Computed values

wurtzite GaN, Cu_Ga center, charge 0, spin 1, about Cs symmetry, nucleus: Cu with 4 N at 1.96 to 1.99 Å, part of the defect and with the most spin; r2SCAN on HSE06 geometries (remark: transition-metal guests' couplings missed their lab check; much of the isotropic part may be the PAW potential's error; the orbital term is left out, and may be large); A_iso(⁶³Cu): -185 MHz